Calculations on an In atom (bonded to 6 O; 3.02 Å from the defect) at an O vacancy holding two H (charge 0; as two H on metals; the missing O was bonded to 3 In; nearest metals In at 1.8 Å, In at 2.2 Å, In at 2.3 Å, In at 3.1 Å and In at 3.3 Å) in a-InZnO (In:Zn = 5:1) with HSE06 on r2SCAN geometries (remark: such values missed their lab check, which had only other elements; a learned potential made the glass; includes a lasting rearrangement of the glass) yield a quadrupole coupling C_Q of ¹¹⁵In of -236 MHz.
Calculations on an In atom (bonded to 5 O and 1 H; to 6 O without the defect; 1.93 Å from the defect) at an O vacancy holding two H (charge 0; as two H on metals; the missing O was bonded to 4 In; nearest metals In at 2.2 Å, In at 2.2 Å, In at 2.2 Å, In at 2.4 Å and In at 3.7 Å) in amorphous In-Ga oxide (In:Ga = 3:1) with LAK on r2SCAN geometries (remark: such values missed their lab check, which had only other elements; a learned potential made the glass) yield a quadrupole coupling C_Q of ¹¹⁵In of 126 MHz.
With HSE06 on r2SCAN geometries, we obtain for an In atom (bonded to 5 O; 2.97 Å from the defect) at two interstitial H from a split H2 (charge 0; as one H on metal and a hydroxyl; the metals nearest to either H are Zn at 1.7 Å, Zn at 2.0 Å, In at 2.5 Å, In at 2.6 Å and In at 2.6 Å) in amorphous In-Ga-Zn-O (In:Ga:Zn = 5:1:3) (remark: such values missed their lab check, which had only other elements; a learned potential made the glass) a quadrupole coupling C_Q of ¹¹⁵In of 133 MHz.
Calculations on an In atom (bonded to 6 O; to 5 O without the defect; 2.04 Å from the defect) at an O vacancy with one H 4.3 Å away (charge +1; as H on metal; the missing O was bonded to 1 In and 2 Ga; the metals nearest to the vacant site are Ga at 1.9 Å, In at 2.0 Å, Ga at 2.3 Å, In at 2.9 Å and Ga at 3.5 Å) in amorphous In-Ga oxide (In:Ga = 1:2) with r2SCAN meta-GGA (remark: such values missed their lab check, which had only other elements; a learned potential made the glass) yield a quadrupole coupling C_Q of ¹¹⁵In of -270 MHz and a field-gradient asymmetry η of 0.26.
With r2SCAN meta-GGA, we obtain for an In atom (bonded to 7 O; 3.65 Å from the defect) at an O vacancy with one H 2.1 Å away (charge -1; as H on metal; the missing O was bonded to 3 In; the metals nearest to the vacant site are In at 1.6 Å, In at 1.8 Å, In at 2.1 Å, In at 3.6 Å and In at 3.8 Å) in am-In2O3 (remark: such values missed their lab check, which had only other elements; a learned potential made the glass; it may ionize in a larger cell; metals trap two of the electrons, and in HSE06 such forms are almost never as stable as charge +1) a quadrupole coupling C_Q of ¹¹⁵In of 105 MHz and a field-gradient asymmetry η of 0.57.
Calculations on an In atom (bonded to 5 O; to 6 O without the defect; 2.58 Å from the defect) at an O vacancy holding one H (charge +1; as H on metal; the missing O was bonded to 2 In and 1 Ga; nearest metals Ga at 1.9 Å, In at 2.3 Å, In at 2.6 Å, In at 3.2 Å and In at 3.4 Å) in amorphous In-Ga oxide (In:Ga = 2:1) with LAK on r2SCAN geometries (remark: such values missed their lab check, which had only other elements; a learned potential made the glass; the sign means little, as η is near 1) yield a quadrupole coupling C_Q of ¹¹⁵In of 194 MHz.
With r2SCAN meta-GGA, we obtain for an In atom (bonded to 6 O; 3.68 Å from the defect) at an O vacancy (charge 0; the missing O was bonded to 2 In and 2 Zn; nearest metals Zn at 1.4 Å, Zn at 1.5 Å, In at 2.4 Å, In at 2.6 Å and Zn at 3.6 Å) in amorphous In-Ga-Zn-O (In:Ga:Zn = 3:1:1) (remark: such values missed their lab check, which had only other elements; a learned potential made the glass) a quadrupole coupling C_Q of ¹¹⁵In of 171 MHz and a field-gradient asymmetry η of 0.58.
Calculations on an In atom (with a share of the trapped electrons; neighbours O at 2.13, 2.19, 2.23, 2.30 and 2.47 Å; nearest metal Zn at 2.66 Å; 2.08 Å from the defect) at an O vacancy (charge 0; the missing O was bonded to 2 In, 1 Ga and 1 Zn; nearest metals Zn at 1.7 Å, In at 2.1 Å, In at 2.1 Å, Ga at 2.5 Å and In at 3.3 Å) in amorphous In-Ga-Zn-O (In:Ga:Zn = 1:2:1) with LAK on r2SCAN geometries (remark: such values missed their lab check, which had only other elements; a learned potential made the glass) yield a quadrupole coupling C_Q of ¹¹⁵In of -93 MHz and a field-gradient asymmetry η of 0.50.
Calculations on an In atom (bonded to 5 O; 2.82 Å from the defect) at interstitial H (charge -1; as a hydroxyl; nearest metals Ga at 2.4 Å, Ga at 2.7 Å, Ga at 2.7 Å, Zn at 2.7 Å and Zn at 2.7 Å) in amorphous In-Ga-Zn-O (In:Ga:Zn = 1:3:2) with LAK on r2SCAN geometries (remark: such values missed their lab check, which had only other elements; a learned potential made the glass; metals trap two of the electrons, and in HSE06 such forms are almost never as stable as charge +1; includes a lasting rearrangement of the glass) yield a quadrupole coupling C_Q of ¹¹⁵In of -108 MHz.
With r2SCAN meta-GGA, we obtain for an In atom (bonded to 6 O at 2.10 to 2.38 Å) in amorphous In-Ga-Zn oxide (In:Ga:Zn = 3:2:1) (defect-free, quenched sample 5) (remark: such values missed their lab check, which had only other elements; a learned potential made the glass) a quadrupole coupling C_Q of ¹¹⁵In of 285 MHz and a field-gradient asymmetry η of 0.13.
With HSE06 on r2SCAN geometries, we obtain for an In atom (bonded to 5 O; to 6 O without the defect; 3.41 Å from the defect) at an O vacancy holding one H (charge +1; as H on metal; the missing O was bonded to 3 In; nearest metals In at 2.1 Å, In at 2.2 Å, In at 2.5 Å, Zn at 3.1 Å and Zn at 3.1 Å) in amorphous In-Zn oxide (In:Zn = 2:1) (remark: such values missed their lab check, which had only other elements; a learned potential made the glass) a quadrupole coupling C_Q of ¹¹⁵In of 254 MHz.
With r2SCAN meta-GGA, we obtain for an In atom (bonded to 5 O at 2.06 to 2.20 Å) in amorphous In-Ga-Zn-O (In:Ga:Zn = 4:1:1) (pristine, quenched model 6) (remark: such values missed their lab check, which had only other elements; a learned potential made the glass; the sign means little, as η is near 1) a quadrupole coupling C_Q of ¹¹⁵In of 83 MHz and a field-gradient asymmetry η of 0.94.
With r2SCAN meta-GGA, we obtain for an In atom (bonded to 6 O; 3.80 Å from the defect) at interstitial H (charge -1; as H on metal; nearest metals Zn at 1.6 Å, In at 1.9 Å, Zn at 2.2 Å, In at 3.2 Å and In at 3.2 Å) in a-InZnO (In:Zn = 1:1) (remark: such values missed their lab check, which had only other elements; a learned potential made the glass; usually not the lowest form at this charge) a quadrupole coupling C_Q of ¹¹⁵In of -71 MHz and a field-gradient asymmetry η of 0.75.
With HSE06 on r2SCAN geometries, we obtain for an In atom (bonded to 6 O at 2.09 to 2.24 Å) in amorphous In-Ga-Zn-O (In:Ga:Zn = 2:1:3) (pristine, quenched model 4) (remark: such values missed their lab check, which had only other elements; a learned potential made the glass) a quadrupole coupling C_Q of ¹¹⁵In of -161 MHz.
Calculations on an In atom (bonded to 5 O; 3.49 Å from the defect) at an O vacancy holding one H (charge -1; as H on metal; the missing O was bonded to 2 In and 2 Zn; nearest metals Zn at 1.9 Å, In at 2.1 Å, Zn at 2.4 Å, In at 2.5 Å and Zn at 2.9 Å) in a-InZnO (In:Zn = 1:2) with LAK on r2SCAN geometries (remark: such values missed their lab check, which had only other elements; a learned potential made the glass; it may ionize in a larger cell; metals trap two of the electrons, and in HSE06 such forms are almost never as stable as charge +1; includes a lasting rearrangement of the glass) yield a quadrupole coupling C_Q of ¹¹⁵In of -233 MHz.
Calculations on an In atom (bonded to 5 O; 2.49 Å from the defect) at an O vacancy holding one H (charge -1; as H on metal; the missing O was bonded to 2 In and 2 Zn; nearest metals Zn at 1.8 Å, Zn at 2.0 Å, In at 2.3 Å, In at 2.7 Å and Zn at 3.4 Å) in a-InZnO (In:Zn = 1:5) with LAK on r2SCAN geometries (remark: such values missed their lab check, which had only other elements; a learned potential made the glass; it may ionize in a larger cell; metals trap two of the electrons, and in HSE06 such forms are almost never as stable as charge +1) yield a quadrupole coupling C_Q of ¹¹⁵In of 290 MHz.
With r2SCAN meta-GGA, we obtain for an In atom (bonded to 5 O; 3.41 Å from the defect) at interstitial H (charge -1; as H on metal; nearest metals Zn at 1.6 Å, Zn at 1.9 Å, In at 2.0 Å, Zn at 2.2 Å and In at 3.4 Å) in amorphous In-Ga-Zn-O (In:Ga:Zn = 5:1:6) (remark: such values missed their lab check, which had only other elements; a learned potential made the glass; usually not the lowest form at this charge) a quadrupole coupling C_Q of ¹¹⁵In of 171 MHz and a field-gradient asymmetry η of 0.31.
With r2SCAN meta-GGA, we obtain for an In atom (bonded to 6 O at 2.14 to 2.28 Å) in amorphous In-Ga-Zn-O (In:Ga:Zn = 10:1:1) (pristine, quenched model 7) (remark: such values missed their lab check, which had only other elements; a learned potential made the glass) a quadrupole coupling C_Q of ¹¹⁵In of 166 MHz and a field-gradient asymmetry η of 0.53.
With LAK on r2SCAN geometries, we obtain for an In atom (with a share of the trapped electrons; neighbours O at 2.14, 2.16, 2.17 and 2.28 Å; nearest metal In at 2.95 Å; 1.53 Å from the defect) at an O vacancy with one H 3.4 Å away (charge -1; as H on metal; the missing O was bonded to 2 In, 1 Ga and 1 Zn; the metals nearest to the vacant site are In at 1.5 Å, In at 1.8 Å, In at 2.6 Å, In at 2.8 Å and Ga at 3.4 Å) in amorphous In-Ga-Zn oxide (In:Ga:Zn = 2:3:1) (remark: such values missed their lab check, which had only other elements; a learned potential made the glass; metals trap two of the electrons, and in HSE06 such forms are almost never as stable as charge +1) a quadrupole coupling C_Q of ¹¹⁵In of -91 MHz and a field-gradient asymmetry η of 0.84.
Calculations on an In atom (bonded to 5 O; 3.14 Å from the defect) at interstitial H (charge +1; as a hydroxyl; nearest metals Ga at 2.4 Å, In at 2.8 Å, Ga at 2.8 Å, Ga at 3.0 Å and In at 3.1 Å) in amorphous In-Ga-Zn-O (In:Ga:Zn = 1:4:1) with HSE06 on r2SCAN geometries (remark: such values missed their lab check, which had only other elements; a learned potential made the glass) yield a quadrupole coupling C_Q of ¹¹⁵In of -155 MHz.
With HSE06 on r2SCAN geometries, we obtain for an In atom (bonded to 6 O; 3.58 Å from the defect) at interstitial H (charge -1; as H on metal; nearest metals Zn at 1.7 Å, Ga at 2.0 Å, Zn at 2.0 Å, Ga at 3.1 Å and Zn at 3.2 Å) in amorphous In-Ga-Zn-O (In:Ga:Zn = 2:1:2) (remark: such values missed their lab check, which had only other elements; a learned potential made the glass; usually not the lowest form at this charge) a quadrupole coupling C_Q of ¹¹⁵In of -287 MHz.